At the r2SCAN level, an O atom (bonded to 2 In and 2 Zn; 2.50 Å from the defect) at an O vacancy holding one H (charge +1; as H on metal; the missing O was bonded to 1 In, 1 Ga and 2 Zn; nearest metals In at 1.9 Å, Zn at 2.0 Å, Zn at 2.1 Å, Ga at 2.2 Å and Ga at 3.6 Å) in amorphous In-Ga-Zn-O (In:Ga:Zn = 2:1:1) (remark: not checked against measurements; a learned potential made the glass; without the cell's charged background, about 0.2 eV higher per unit of positive charge; with the core hole its sign may differ) shows an initial-state O 1s core-level shift (CLS) from the mean O binding energy in the defect-free film of 0.14 eV and an initial-state O 1s core-level binding energy shift relative to the same atom in the defect-free structure of 0.27 eV.

According to r2SCAN molecular dynamics, a PKA on the O sublattice of magnesium oxide [No. 225] (PKA bonded to 6 Mg, 184-atom supercell, 0 K, recoil along [-0.73 -0.14 -1], 37° from the direction to a bonded neighbor, impact parameter 0.6 Å relative to the O atom 2.9 Å ahead) (remark: this method missed its lab check in oxides) has a threshold displacement energy for any permanent damage of 26.0 eV and a displacement threshold T$_{d}$ for generating any Frenkel pair of 26.0 eV.